{"formula": "Ca3Ga2O6", "sg": "I4/mmm", "case": "at a pressure of 6 GPa", "xc": "DFT-PBEsol", "remark": "without LO-TO splitting", "highest zone-center phonon frequency [cm-1]": 723}
{"formula": "Pt3TeS2Se3", "sg": "Cm", "xc": "r²SCAN+D3(BJ)", "formation energy [eV/atom]": -0.44}
{"formula": "W2AlC", "sg": "P63/mmc", "xc": "DFT (r2SCAN)", "volume [Å³/atom]": 13.2}
{"formula": "BS", "sg": "P-3m1", "xc": "AFQMC", "cohesive energy [eV/atom]": 5.019}